Simulation summary

Crystal; Space group; Case; Theory; Surface formation energy [J m-2]
NaCr2S4; P2/m; (110) surface, 6.0 Å film; PET-OMat-S (machine-learned potential); 0.4
VGaC2; P63mc, #186; (11-20) surface, 8.2 Å thick; PBEsol; 1.9